{"formula": "MgO4Ti2 spinel", "sg": "Fd-3m", "xc": "RPBE", "density of states within about 0.4 eV of the Fermi energy [states/eV per atom]": 0.595}